Computed values

| Crystal | Symmetry | System | Functional | Remark | ΔEf [eV/atom] |
|---|---|---|---|---|---|
| Hf4WSe6Te4 | P3m1, no. 156 | - | rev-vdW-DF2 | - | -0.90 |
| CdHg3S2TeSe | Imm2 | Imm2 order with 100% unlike pairs | PET-OMAD-S (machine-learned potential) | - | -0.25 |
| Y3AsS | P21/m, no. 11 | - | PET-MAD-S 1.6 (machine-learned potential) | - | -1.59 |
| ZrSnS2Se2 | C2/m, no. 12 | - | r²SCAN | doubtful: it includes the strain energy of another functional's geometry | -1.00 |
| Fe3Pt8 | C2/m, no. 12 | - | AM05 | doubtful: it includes the strain energy of another functional's geometry | -0.15 |
| NiAgPd2Al2 | P3m1, no. 156 | - | MACE-MPA-0 (machine-learned potential) | - | -0.54 |
| Sr2MgCl6 | C2/m, no. 12 | - | PBEsol+D3(BJ) | doubtful: it includes the strain energy of another functional's geometry | -2.41 |
| ordered HgS0.25Te0.75 | P3m1, no. 156 | - | GAM | - | 0.01 |
| CuFeSb | P4/nmm | - | PET-OMat-S (machine-learned potential) | - | 0.04 |
| Ir8Li3MgGe4 | I4/mmm | - | PET-OMAD-S (machine-learned potential) | - | -0.24 |
| Ni2Se3 | R-3, no. 148 | - | PET-OMat-S (machine-learned potential) | - | -0.28 |
| Ga7PAs2Sb4 | R3m, no. 160 | - | r²SCAN | - | -0.28 |
| Sc4LaZn | Pmma, no. 51 | - | PET-OMAD-S (machine-learned potential) | - | 0.01 |
| Ti3Co2NiSi3 | P3m1, no. 156 | - | MACE-MPA-0 (machine-learned potential) | - | -0.44 |
| LuHfNi2Ga4 | Amm2 | - | PBEsol | - | -0.64 |
| Ba4GeTeIBr | Imma, no. 74 | Imma ordering, 100% unlike pairs | PBEsol | - | -1.49 |
| Mg3Pb3Se5Te | P3m1 | - | TM | - | -0.69 |
| RuTi2NbN4 | R3m, no. 160 | - | r²SCAN | - | -1.16 |
| ScTiMn2 | P4/mmm, no. 123 | - | r²SCAN | doubtful | -0.10 |
| Mg2Zn2S2TeSe | Pm | - | HSE06 | - | -1.06 |
| PbSbF5 | Cc, no. 9 | - | OFR2 | doubtful: it includes the strain energy of another functional's geometry | -2.31 |
| HgZn6Te7 | R3m, no. 160 | - | PBEsol | - | -0.35 |
| CsRbSrH4 | Cmcm | - | r²SCAN | - | -0.40 |
| platinum monoboride | I41/amd, no. 141 | - | r2SCAN-L | doubtful: it includes the strain energy of another functional's geometry | 0.20 |
| ordered BaZn0.5Cd0.5 | Imm2, no. 44 | - | r²SCAN | - | -0.20 |
| Cu2HgTiSeTe3 | Cm, no. 8 | - | HSE06 | doubtful: it includes the strain energy of another functional's geometry | -0.43 |
| Mg2Ni2Si3 | C2/m, no. 12 | - | BLYP | doubtful: it includes the strain energy of another functional's geometry | -0.21 |
| SnZrO3 | P4mm | - | LDA | doubtful: it includes the strain energy of another functional's geometry | -2.71 |
| Ti2NbSe3Te3 | P3m1 | - | rev-vdW-DF2 | - | -0.83 |
| Pb3Ge3S2Se4 | P-3m1, no. 164 | - | revTPSS | doubtful: it includes the strain energy of another functional's geometry | -0.39 |
| CuIn5 | P4/mmm, no. 123 | - | PBEsol | - | 0.05 |
| AgMn2SbTe4 | I-42m, no. 121 | - | PBEsol | not the ground state | 0.11 |